DFT results

We ran DFT-PBEsol on AlV(11-20) surface (space group P-6m2, #187) (4.1 Å thick layer) and found that its vacuum work function is 4.1 eV.